LDA gives Sn4C9Si3 (space group P3m1) (remark: doubtful: it includes the strain energy of another functional's geometry) a formation energy from the elements of 0.96 eV atom⁻¹.
PBE predicts that TlSbI4 (space group Cmmm) (remark: doubtful: it includes the strain energy of another functional's geometry) has a formation energy from the elements of -0.53 eV atom⁻¹.
r2SCAN gives PbHgSSe (space group Pmm2) (remark: doubtful: it includes the strain energy of another functional's geometry) a formation energy from the elements of -0.34 eV atom⁻¹.
PET-OMat-S (machine-learned potential) gives Ga2Al4PAs5 (space group P3m1) a formation energy from the elements of -0.45 eV atom⁻¹.
PET-MAD-S 1.6 (machine-learned potential) predicts that Au3La (space group Fm-3m) has a formation energy from the elements of -0.67 eV atom⁻¹.
PBE gives Hf3Ta2NbC6 (space group C2/m) a formation energy from the elements of -0.86 eV atom⁻¹.
r2SCAN predicts that YCoAgB2 (space group I-4m2) (remark: doubtful: it includes the strain energy of another functional's geometry) has a formation energy from the elements of -0.05 eV atom⁻¹.
r²SCAN+rVV10 gives Na4RuPtSb4 (space group C2/m) a formation energy from the elements of -0.32 eV atom⁻¹.
LDA predicts that PbSnCO (space group P3m1) has a formation energy from the elements of 0.01 eV atom⁻¹.
PBE gives GaB3As4 (space group R3m) a formation energy from the elements of 0.06 eV atom⁻¹.
PBEsol gives LiGeSi (space group R3m) a formation energy from the elements of -0.07 eV atom⁻¹.
PBE gives TiTaO4 (space group Pmn21) a formation energy from the elements of -2.82 eV atom⁻¹.
PBEsol gives AlVSe4 (space group I-4) a formation energy from the elements of -0.50 eV atom⁻¹.
MACE-MPA-0 (machine-learned potential) predicts that ordered Hg0.5Zn0.5S0.5Se0.5 (space group P3m1) has a formation energy from the elements of -0.45 eV atom⁻¹.
PBE predicts that indium monosulfide (space group P63/mmc) has a formation energy from the elements of -0.37 eV atom⁻¹. Experiment gives InS (Pnnm) a formation enthalpy of -33 kcal/mol (298 K).
PBEsol predicts that ordered W0.5Mo0.5O3 (space group P6/mmm) (remark: doubtful: it includes the strain energy of another functional's geometry) has a formation energy from the elements of -2.07 eV atom⁻¹.